cubic ScCoNi<sub>4</sub> (space group F-43m, no. 216) by r2SCAN => net magnetization 0.55 μB per atom
hexagonal Ti<sub>3</sub>V<sub>2</sub>Si<sub>3</sub> (space group P6<sub>3</sub>/mcm, no. 193) by r2SCAN => density 4.81 g/cm³